Calculated properties

- a-InGaZnO4 model prepared by cooling at 3 K/ps, In atom (bonded to 6 O; to 5 O without the defect; 3.66 Å from the defect) at interstitial H (charge -1; as a hydroxyl; nearest metals Zn at 2.5 Å, Zn at 2.6 Å, Ga at 2.7 Å, Zn at 2.8 Å and Ga at 3.2 Å): HSE06 on r2SCAN geometries (remark: such values missed their lab check, which had only other elements; a learned potential made the glass; metals trap two of the electrons, and in HSE06 such forms are almost never as stable as charge +1; includes a lasting rearrangement of the glass) C_Q (e²qQ/h) of ¹¹⁵In 246 MHz
- amorphous In-Zn mixed oxide with a molar In-to-Zn ratio of 1:3, Zn atom (bonded to 4 O; 3.65 Å from the defect) at an O vacancy (charge +2; the missing O was bonded to 3 In and 1 Zn; nearest metals Zn at 1.7 Å, In at 2.6 Å, In at 2.7 Å, In at 2.8 Å and Zn at 3.2 Å): HSE06 on r2SCAN geometries (remark: such values missed their lab check; a learned potential made the glass; includes a lasting rearrangement of the glass; the sign means little, as η is near 1) ⁶⁷Zn quadrupole coupling constant (C_Q) -16.0 MHz
- layered hexagonal (held flat) AlN with In on 33.3% of the cation sites, stress-free, one quasi-random Al32In16N48 cell: LDA (remark: the same calculation in HSE06 missed its lab check) computed band-gap energy (counting any defect levels) 1.68 eV
- polar o-Hf0.5Zr0.5O2 with 12.5% of the cations replaced by Te, fully relaxed, one Hf14Zr14Te4O64 special quasirandom structure (SQS), single-domain, x_1 along the long axis and x_3 along P, with P referenced to fluorite: PBEsol (remark: not checked against measurements; functionals disagree widely) piezoelectric modulus d33 -0.7 pm/V, d33,f (clamped film, along c) -2.46 pm/V
- cubic ZrN: PBEsol + Boltzmann transport (remark: the same calculation in r2SCAN missed its lab check) intrinsic (phonon-limited) resistivity ρ at 295 K 10.8 μΩ-cm, intrinsic (phonon-limited) resistivity ρ at 373 K 14.7 μΩ-cm, intrinsic (phonon-limited) resistivity ρ at 673 K 28.8 μΩ-cm
- chromium–yttrium neutral-atom pair in isolation, lowest-energy electronic solution found, interaction potential in units of the bare nucleus–nucleus Coulomb energy: scalar-relativistic r2SCAN (remark: not checked against measurements) screening function φ(1.2 Å) 0.00371, screening function φ(1.3 Å) 0.00245, screening function φ(1.4 Å) 0.00158, screening function φ(1.5 Å) 0.000998, screening function φ(1.6 Å) 0.000579, screening function φ(1.8 Å) 0.000145
- slab model of the monoclinic Hf0.5Zr0.5O2 (111) surface (P21/c, free-standing, 5 cation layers), Hf/Zr/Hf/Zr plane sequence, 4 substitutional NH on O sites per side per 49 Å² cell: r2SCAN+rVV10 (remark: not checked against measurements; sensitive to the arrangement of H; the k-mesh can miss a band edge) EA (bulk band edge, higher-vacuum-level surface) 1.39 eV, bulk-based EA of the surface with the lower E_vac 1.36 eV
- bis(N,N'-diisopropylacetamidinato)manganese adsorbed on α-cristobalite SiO2(101) with 4.9 single silanols per nm², coverage 0.61 per nm², reacted: MnC16H36N4 (with H2 from the surface, on O), 2 Mn-N bonds opened: ωB97M-V//r2SCAN+rVV10 (remark: the same calculation in r2SCAN+rVV10 missed its lab check; other products may be lower) adsorption energy with surface reaction, referenced to the gas-phase molecule (exothermic negative) -3.52 eV